DFT results

Crystal & Method & Remark & Result \\
\hline
a-(GeO$_2$)$_{0.742}$(Ga$_2$O$_3$)$_{0.258}$ & DFT-r2SCAN & a learned potential made the glass & static dielectric constant 8.84 \\
a-Si$_{78}$N$_{22}$ (mass density 2.442 g cm⁻³) & r2SCAN+rVV10 & a learned potential made the glass & Young's modulus 139 GPa; mean coordination 3.75; mean bond length 2.155 Å; formation energy -0.182 eV/atom; pressure -1.7 GPa \\
a-Y$_2$O$_3$–Sc$_2$O$_3$ (57 mol% Y$_2$O$_3$, 43 mol% Sc$_2$O$_3$) & r2SCAN+rVV10 & a learned potential made the glass & density 4.630 g/cm³; Young's modulus 120 GPa; mean coordination of the cations 6.04; mean bond length 2.215 Å; formation energy -3.81 eV/atom \\
a-(SrO)$_{0.471}$(Al$_2$O$_3$)$_{0.176}$(SiO$_2$)$_{0.353}$ & DFT-r2SCAN & a learned potential made the glass & static dielectric constant 9.19 \\
amorphous Al59Si30Y11 oxide & DFT-r2SCAN & a learned potential made the glass & static dielectric constant 7.71 \\
a-(MgO)$_{0.526}$(SiO$_2$)$_{0.421}$(Al$_2$O$_3$)$_{0.053}$ & a learned potential & - & density 2.678 g/cm³; number density 80.17 atoms/nm³; mean coordination of the cations 4.432 \\
a-Si$_{0.94}$Y$_{0.06}$O$_{0.83}$N$_{0.76}$ & r2SCAN with HSE06's shift & a learned potential made the glass & calculated Tauc gap 4.96 eV; refractive index at 633 nm 1.792 \\
amorphous Si17Te83 & r2SCAN+rVV10 & a learned potential made the glass & density 5.056 g/cm³; Young's modulus 16.8 GPa; mean coordination 2.41; mean bond length 2.661 Å; formation energy 0.0630 eV/atom \\
a-Sb$_7$Se$_{37}$S$_{56}$ (at.%) & DFT-r2SCAN & a learned potential made the glass & static dielectric constant 6.68 \\
a-Ge$_{15}$Sb$_{10}$Te$_{24}$Se$_{51}$ (at.%) & DFT-r2SCAN & a learned potential made the glass & static dielectric constant 15.6 \\
a-Si$_{68}$H$_{32}$ (mass density 2.124 g cm⁻³) & r2SCAN+rVV10 & a learned potential made the glass & Young's modulus 82.9 GPa; mean coordination 4.00; mean bond length 2.332 Å; formation energy 0.215 eV/atom; pressure 3.4 GPa \\
a-(SiO$_2$)$_{0.71}$(SrO)$_{0.29}$ & DFT-r2SCAN & a learned potential made the glass & static dielectric constant 6.84 \\
a-Ga$_{27}$Ge$_{18}$Se$_{55}$ (at.%) & DFT-r2SCAN & a learned potential made the glass & static dielectric constant 14.6 \\
amorphous Y42Sr38Hf20 oxide & r2SCAN with HSE06's shift & a learned potential made the glass & calculated Tauc gap 4.89 eV; refractive index at 633 nm 1.927 \\
a-(Ta$_2$O$_5$)$_{0.786}$(ZrO$_2$)$_{0.214}$ & DFT-r2SCAN & a learned potential made the glass & static dielectric constant 19.4 \\
amorphous Ni40Fe29B16Zr15 & DFT-r2SCAN & a learned potential made the glass & density 7.696 g/cm³; mean coordination 11.9; mean bond length 2.545 Å; formation energy -0.144 eV/atom \\
amorphous Ge46Si22Te32 & r2SCAN with HSE06's shift & a learned potential made the glass & refractive index at 1550 nm 4.493 \\
a-(ZnO)$_{0.479}$(SiO$_2$)$_{0.298}$(SnO$_2$)$_{0.16}$(Al$_2$O$_3$)$_{0.064}$ & DFT-r2SCAN & a learned potential made the glass & static dielectric constant 10.6 \\
a-Si$_{0.53}$Mg$_{0.25}$La$_{0.22}$O$_{1.05}$N$_{0.39}$ & r2SCAN+rVV10 & a learned potential made the glass & density 3.881 g/cm³; Young's modulus 114 GPa; mean coordination of the cations 4.89; mean bond length 2.046 Å; formation energy -2.65 eV/atom \\
a-As$_{18}$Se$_{68.9}$S$_{13.1}$ (at.%) & DFT-HSE06 & a learned potential made the glass & calculated gap without tail states 2.20 eV \\
a-(ZnO)$_{0.564}$(In$_2$O$_3$)$_{0.123}$(Ga$_2$O$_3$)$_{0.104}$(SiO$_2$)$_{0.209}$ & DFT-r2SCAN & a learned potential made the glass & static dielectric constant 11.1 \\
a-Si$_{0.84}$Al$_{0.16}$O$_{0.61}$N$_{0.87}$ & r2SCAN with HSE06's shift & a learned potential made the glass & calculated Tauc gap 5.15 eV; refractive index at 633 nm 1.849 \\
a-Si$_{0.45}$Al$_{0.29}$Sc$_{0.2}$Y$_{0.06}$O$_{1.57}$N$_{0.1}$ & DFT-HSE06 & a learned potential made the glass & calculated gap with tail states 5.01 eV \\
Fe$_{52}$Co$_{18}$B$_8$P$_{22}$ metallic glass (at.%) & DFT-r2SCAN & a learned potential made the glass & density 7.053 g/cm³; mean coordination 11.5; mean bond length 2.482 Å; formation energy -0.128 eV/atom \\
a-Ga$_{24}$As$_{34}$Se$_{42}$ (at.%) & r2SCAN with HSE06's shift & a learned potential made the glass & refractive index at 1550 nm 2.953 \\
a-Ga$_{17}$As$_{31}$Te$_{29}$Se$_{23}$ (at.%) & r2SCAN with HSE06's shift & a learned potential made the glass; this method failed a lab check: Tauc gap, between like materials & calculated Tauc gap 1.01 eV \\
a-(ZrO$_2$)$_{0.52}$(HfO$_2$)$_{0.35}$(Ta$_2$O$_5$)$_{0.13}$ & r2SCAN+rVV10 & a learned potential made the glass & density 7.357 g/cm³; Young's modulus 131 GPa; mean coordination of the cations 6.40; mean bond length 2.097 Å; formation energy -3.52 eV/atom \\
a-Ga$_{15}$Sb$_{25}$Se$_{60}$ (at.%) & DFT-r2SCAN & a learned potential made the glass & static dielectric constant 23.3 \\
a-Ge$_{13}$Sb$_{39}$Se$_{48}$ (at.%) & r2SCAN with HSE06's shift & a learned potential made the glass & refractive index at 1550 nm 3.817 \\
a-Al$_{0.68}$Si$_{0.2}$Y$_{0.12}$O$_{1.33}$N$_{0.18}$ & r2SCAN+rVV10 & a learned potential made the glass & density 3.257 g/cm³; Young's modulus 127 GPa; mean coordination of the cations 4.55; mean bond length 1.871 Å; formation energy -2.98 eV/atom \\
amorphous In85Sn9Ga6 oxide & DFT-r2SCAN & a learned potential made the glass & static dielectric constant 15.1 \\
a-Zr$_{0.61}$Hf$_{0.2}$Y$_{0.19}$O$_{0.76}$N$_{0.76}$ & DFT-r2SCAN & a learned potential made the glass & static dielectric constant 24.2 \\